## Pb4SnSe2Te3 (R3m), -3% biaxial strain in the (0001) plane
HSE06 hybrid DFT results
E(ε) − E(0): 13.46 meV per atom
avg. in-plane stress (+ = tension): -2.383 GPa

## CrB-type NbB (Cmcm), +4.5% biaxial strain in the (010) plane
PET-OMat-S (machine-learned potential) results
E(ε) − E(0): 75.13 meV per atom
avg. in-plane stress (+ = tension): 21.67 GPa